Calculated properties

According to scalar-relativistic r²SCAN, an isolated pair of neutral Ca and Te atoms (lowest electronic state found, relative to the separate atoms) (remark: not checked against measurements) has an E_int at R = 1.2 Å of 83.79 eV, an E_int at R = 1.3 Å of 57.06 eV, an E_int at R = 1.4 Å of 39.26 eV, an E_int at R = 1.5 Å of 26.95 eV, an E_int at R = 1.6 Å of 18.44 eV and an E_int at R = 1.8 Å of 7.582 eV.